Calculated properties

Within r2SCAN, tetragonal Co-Pt-Cu compound CoPt2Cu in P4/mmm, no. 123 is found to have a formation energy of -0.2 eV/atom.